Computed values

CoHf3Si3 (C2/m, #12) / r2SCAN / magnetization M 0.0 μ_B/atom
GaF3(0001) (R-3c) with a CaMg2Sb2(0001) (P-3m1) overlayer / r2SCAN+rVV10 with HSE06 band edges / valence band lineup (film measured from the substrate) 7.21 eV / conduction band lineup (film measured from the substrate) 0.621 eV
WS2 monolayer/Pd(111) interface / r2SCAN+rVV10 with HSE06 band edges (remark: this method failed a lab check: a barrier's change between two contacts, against spectra) / Schottky barrier Φn 1.05 eV / Schottky barrier Φp 1.02 eV
Ti8C5(01-12) (R-3m)/Au(100) (Fm-3m) interface, lattice match 4 / r2SCAN+rVV10 / separation work 3.72 J m⁻² / minimum interfacial distance 2.21 Å / Φ(film) − Φ(substrate) -1.01 eV
Mg3Cs2H8 (C2/m, #12) / r2SCAN / B0 25 GPa
TaIr3(110) (Pm-3m)/CoSi2(110) (Fm-3m) interface / r2SCAN+rVV10 / separation work 5.17 J m⁻² / minimum interfacial distance 2.35 Å / Φ(film) − Φ(substrate) -0.234 eV
Ta(110) (Im-3m)/Ba3In2O6(001) (I4/mmm) / r2SCAN+rVV10 with HSE06 band edges (remark: this method failed a lab check: a barrier's change between two metals on one substrate) / Schottky barrier Φn -0.463 eV / Schottky barrier Φp 2.58 eV
bilayer with InOBr on top of MoTe2 / HSE06 with r2SCAN's spin-orbit shift / calculated band gap of the bottom layer 1.37 eV / calculated band gap of the top layer 3.65 eV